{"formula": "zinc blende GaN", "xc": "BLYP", "TO phonon at Γ [cm⁻¹]": 498, "observed": "zone-centre TO phonon = 554 cm⁻¹ (zincblende, Raman)"}